Simulation summary

Within optB88-vdW//rev-vdW-DF2, *AlH2(CH2CHCH2) → *AlH2 + *CH2CHCH2 on the Al-terminated (100) facet of NiAl (remark: this method puts whole depositions too far uphill) is found to have a reaction energy (each species adsorbed separately) of -0.54 eV. An O atom (bonded to 4 Zn; 3.68 Å from the defect) at interstitial H (charge -1; as a hydroxyl; nearest metals Zn at 2.3 Å, Zn at 2.3 Å, Zn at 2.4 Å, Zn at 2.4 Å and Zn at 2.5 Å) in gallium zinc oxide (amorphous, 1 Ga per 5 Zn) was studied in LAK on r2SCAN geometries (remark: such values missed their lab check; a learned potential made the glass; it may ionize in a larger cell; metals trap two of the electrons, and in HSE06 such forms are almost never as stable as charge +1; includes a lasting rearrangement of the glass; the sign means little, as η is near 1), where its quadrupole coupling C_Q of ¹⁷O equals 1.73 MHz. An O atom (bonded to 3 In and 1 Zn; 3.67 Å from the defect) at interstitial H (charge -1; as a hydroxyl; nearest metals Zn at 2.6 Å, In at 2.7 Å, Ga at 2.8 Å, Zn at 2.8 Å and In at 2.8 Å) in a-InGaZnO (In:Ga:Zn = 5:1:6) was studied in DFT-r2SCAN (remark: not checked against measurements; a learned potential made the glass; it may ionize in a larger cell; metals trap two of the electrons, and in HSE06 such forms are almost never as stable as charge +1; without the cell's charged background, about 0.2 eV higher per unit of positive charge; with the core hole its sign may differ), where its initial-state O 1s binding-energy shift (relative to its element's mean in the defect-free film) equals -0.11 eV and its initial-state O 1s binding-energy shift (relative to the same atom without the defect) equals -0.13 eV. the gas-phase dissociative ionization e⁻ + Ge(dmae)2 → Ge(dmae)⁺ + dmae + 2 e⁻ (dmae: 2-dimethylaminoethoxo) was studied in B2GP-PLYP-D3(BJ)//ωB97X-D3(BJ) (remark: not checked against measurements), where its thermochemical threshold energy at 0 K equals 9.48 eV. Within rev-vdW-DF2, the band of the Si-Si stretch of SiH3 bonded to Si (mixed with the Si-Si stretch of SiH2 bonded to two Si; motion of the slab's own bonds; one mode per cell) at the reacting site after the step Si2H6(g) → Si2H5* + H* (at two neighbouring top atoms (bare Si and bare Si)) on Si(111) slab with H atoms on the remaining surface sites (in-plane cell area of 1.2 nm²) (remark: the product may have lower forms) is found to have a mean length of the stretching bonds of 2.349 Å. A surface W atom (bonded to H and 10 W; level with the adsorbate-free surface's top heavy atom; one of 2 alike) beside the adsorbed product of the step NMe2* → MeN=CH2* + H* (earlier: NMe2 is adsorbed alone) on bare W(110) (coverage 0.88 per nm²) was studied in r2SCAN on r2SCAN+rVV10 geometries (remark: the product may have lower forms), where its Bader charge of W (ground state) equals 0.11 e and its Bader charge of W (with the core hole, counting its charge) equals -0.48 e. Within DFT-HSE06, a silicon–oxygen defect pair (Si_{La}–O_{i}) in hexagonal lanthanum oxide (P-3m1) (charge +2, spin 1/2, about Cs symmetry, nucleus: Si with 4 O at 1.65 to 1.68 Å, part of the defect, 2.96 Å from the atom with the most spin) is found to have a net spin on the atom (in its Voronoi cell) of -0.001 electrons and a net p spin on the atom (in its PAW sphere) of -0.001 electrons. Within LAK on r2SCAN geometries, a Ga atom (bonded to 5 O; to 4 O without the defect; 3.44 Å from the defect) at interstitial H (charge -1; as a hydroxyl; nearest metals Zn at 2.4 Å, Zn at 2.5 Å, Zn at 2.6 Å, Zn at 2.6 Å and Ga at 3.2 Å) in amorphous Ga-Zn oxide (Ga:Zn = 1:2) (remark: such values missed their lab check; a learned potential made the glass; metals trap two of the electrons, and in HSE06 such forms are almost never as stable as charge +1; includes a lasting rearrangement of the glass) is found to have a quadrupole coupling C_Q of ⁷¹Ga of 16.6 MHz. Interstitial Ru in 4H-SiC (P63mc) (4H polytype, charge +1, spin 1/2, about Cs symmetry, nucleus: Si with 4 C at 1.86 to 1.93 Å and 1 Ru at 2.63 Å, 2.63 Å from the atom with the most spin) was studied in DD-PBE0 on HSE06 geometries, where its net spin on the atom (in its Voronoi cell) equals 0.009 electrons. Within r2SCAN+rVV10//rev-vdW-DF2, atomic Ni adsorbed on Ni-terminated δ-Ni2Si(100) (axes b < a < c) precovered with 8.6 SiCl per nm² (in-plane cell area 1.05 nm²) (remark: the same calculation in rev-vdW-DF2 missed its lab check on clean surfaces; the layer rearranges into a lower form than its reference) is found to have a formation energy (against Ni(s)) of -0.49 eV and a change in adsorption energy from the clean surface (positive if weaker) of -0.68 eV. Within optB86b-vdW on r2SCAN geometries, Na impurity in nickel disilicide (NiSi2) (Fm-3m) (chemical-potential range limited by precipitation of the pure elements or by vacancies forming spontaneously, without other compounds as competing phases) (remark: not checked against measurements) is found to have an equilibrium activation energy of diffusion as an interstitial, from its most stable site (Ni-rich) of 4.59 eV and an equilibrium activation energy of diffusion as an interstitial, from its most stable site (Si-rich) of 4.10 eV. Within HSE06 on r2SCAN geometries, an O atom (bonded to 3 Ga; 1.72 Å from the defect) at interstitial H (charge +1; as a hydroxyl; nearest metals Ga at 2.4 Å, Ga at 2.5 Å, Zn at 2.5 Å, Ga at 2.6 Å and Ga at 3.4 Å) in gallium zinc oxide (amorphous, 2 Ga per 1 Zn) (remark: such values missed their lab check; a learned potential made the glass; includes a lasting rearrangement of the glass) is found to have a quadrupole coupling C_Q of ¹⁷O of -5.21 MHz. a single O atom on free-standing monolayer 1H-WSe2 with two Se vacancies, one per face, as close together as possible (saddle-point configuration for penetration) was studied in r2SCAN+rVV10 (remark: bonds of the sheet break open), where its distance from the sheet's mid-plane equals 0.00 Å, its Bader charge of O equals -1.19 e, its magnetic moment in the PAW sphere of O equals 0.08 μB, its shortest distance from the guest O to the sheet's W equals 2.00 Å, its largest displacement of an atom of the sheet equals 0.38 Å and its deformation energy of the sheet equals 1.95 eV. the gas-phase protolysis MgCp2 + N2H4 → Mg(NH2NH)Cp + CpH was studied in PW6B95-D3(BJ)//ωB97X-D3(BJ), where its reaction enthalpy at 298 K equals 87.2 kJ/mol. cation-codoped polar orthorhombic Hf0.5Zr0.5O2 containing La (9.38% of cation sites) and V (9.38% of cation sites) (zero stress, single Hf13Zr13La3V3O64 SQS, single domain, axis 1 ∥ long axis, axis 3 ∥ P (fluorite reference)) was studied in DFT (LDA) (remark: not checked against measurements), where its piezoelectric constant e31 equals -3.34 C/m², its piezoelectric constant e32 equals -2.55 C/m², its piezoelectric constant e15 equals -0.40 C/m² and its piezoelectric constant e24 equals 0.99 C/m². Within DFT-r2SCAN, an O atom (bonded to 2 In and 3 Zn; 2.96 Å from the defect) at an O vacancy (charge 0; the missing O was bonded to 4 Zn; nearest metals Zn at 1.7 Å, Zn at 1.7 Å, Zn at 1.8 Å, Zn at 2.4 Å and Zn at 3.2 Å) in indium zinc oxide (amorphous, 1 In per 5 Zn) (remark: such values missed their lab check; a learned potential made the glass) is found to have a quadrupole coupling C_Q of ¹⁷O of 1.73 MHz and a field-gradient asymmetry η of 0.70.